First-principles data

An O atom (neighbours Ga at 1.80 Å (which has 3 O), Zn at 1.93 Å (4 O), Zn at 1.95 Å (4 O); 2.88 Å from the defect) at an O vacancy holding two H (charge 0; as two H on metals; the missing O was bonded to 2 Ga and 1 Zn; nearest metals Ga at 1.7 Å, Ga at 1.9 Å, Zn at 3.4 Å, In at 3.9 Å and Ga at 4.1 Å) in low-density a-InGaZnO4 (ρ = 5.24 g/cm³) was studied in HSE06 on r²SCAN geometries (remark: such values missed their lab check; a learned potential made the glass), where its ¹⁷O quadrupole coupling constant (C_Q) equals -5.11 MHz and its asymmetry parameter η of the electric field gradient tensor equals 0.83.